{"formula": "orthorhombic GaInAsSb", "sg": "Pmm2, no. 25", "case": "-4.5% uniaxial deformation along [100], cell otherwise fixed", "xc": "r2SCAN", "average nearest-neighbor distance [angstrom]": 2.576, "minimum distance from Ga to its nearest neighbors [angstrom]": 2.463, "maximum first-shell Ga–neighbour separation r_max [angstrom]": 2.621}
{"formula": "trigonal Al2LaSi2", "sg": "P-3m1, no. 164", "case": "under biaxial strain of +3% in the (0001) plane, other dimensions fixed", "xc": "r2SCAN", "average nearest-neighbor distance [angstrom]": 2.666, "minimum distance from Si to its nearest neighbors [angstrom]": 2.538, "maximum first-shell Si–neighbour separation r_max [angstrom]": 2.586}
{"formula": "monoclinic Ag2Te2Se", "sg": "C2/m, no. 12", "case": "under +2.4% shear between [100] and [010]", "xc": "PBEsol", "average nearest-neighbor distance [angstrom]": 2.751, "minimum distance from Se to its nearest neighbors [angstrom]": 2.772, "maximum first-shell Se–neighbour separation r_max [angstrom]": 2.782}
{"formula": "Ba4Zn3HgAs4", "sg": "P1", "case": "on the lattice of Ca4Zn3HgAs4", "xc": "r2SCAN", "average nearest-neighbor distance [angstrom]": 2.644, "mean first-shell distance ⟨R⟩ for the Ba site [angstrom]": 3.203}
{"formula": "hexagonal InNi2Ag", "sg": "P63/mmc, no. 194", "case": "at the lattice parameters of MgNi2In", "xc": "r2SCAN", "average nearest-neighbor distance [angstrom]": 2.488, "⟨d⟩ from the Ag site to its 6 NNs [angstrom]": 2.566}
{"formula": "monoclinic AuKRbSb", "sg": "P21/m, no. 11", "case": "at the lattice parameters of RbKAuAs", "xc": "r2SCAN", "average nearest-neighbor distance [angstrom]": 3.046, "⟨d⟩ from the Sb site to its 2 NNs [angstrom]": 2.639}
{"formula": "WSe3", "sg": "Pm-3m", "case": "+2.4% biaxial strain in the (001) plane, other dimensions held", "xc": "r2SCAN", "average nearest-neighbor distance [angstrom]": 2.489, "minimum distance from W to its nearest neighbors [angstrom]": 2.460, "maximum first-shell W–neighbour separation r_max [angstrom]": 2.519}
{"formula": "AlB2-type tantalum diboride", "case": "under biaxial strain of +2.4% in the (10-10) plane, other dimensions fixed", "xc": "r2SCAN", "average nearest-neighbor distance [angstrom]": 2.007, "minimum distance from Ta to its nearest neighbors [angstrom]": 2.461, "maximum first-shell Ta–neighbour separation r_max [angstrom]": 2.483}
{"formula": "rhombohedral WRb3O3F3", "sg": "R3, no. 146", "case": "under +4.5% shear between [1-100] and [11-20]", "xc": "r2SCAN", "average nearest-neighbor distance [angstrom]": 2.168, "minimum distance from F to its nearest neighbors [angstrom]": 2.081, "maximum first-shell F–neighbour separation r_max [angstrom]": 2.100}
{"formula": "Pb2GeSi7", "sg": "R3m", "case": "on the lattice of Sn2GeSi7", "xc": "r2SCAN", "average nearest-neighbor distance [angstrom]": 2.400, "⟨d⟩ from the Pb site to its 4 NNs [angstrom]": 2.570}
{"formula": "SrTi2Pt2", "sg": "I4/mmm", "case": "on the lattice of SrZr2Pt2", "xc": "r2SCAN", "average nearest-neighbor distance [angstrom]": 2.841, "⟨d⟩ from the Ti site to its 4 NNs [angstrom]": 2.656}
{"formula": "cubic CdPd2Zr", "sg": "Fm-3m, no. 225", "case": "at the lattice parameters of ZrPd2In", "xc": "r2SCAN", "average nearest-neighbor distance [angstrom]": 2.852, "⟨d⟩ from the Cd site to its 8 NNs [angstrom]": 2.852}